First-principles data

With DFT-HSE06, we obtain for LiCuSc₂Se₄ (Pm, monoclinic) a calculated direct band gap of 2.05 eV and a calculated band gap including spin-orbit coupling of 1.67 eV.